(CH3)2NNH2(a) → N(CH3)2(a) + NH2(a) on Ru(0001) precovered with 5.9 × 10¹⁴ CH3/cm², 1.02 nm² cell by harmonic transition-state theory on rev-vdW-DF2 (remark: this method missed its lab check on clean surfaces' barriers; any barrier to entering the layer is left out; may be too fast, as any rise to the separated fragments isn't counted) -> log10 of the reaction probability per collision from the gas (300 °C, if the layer doesn't block it) -1.7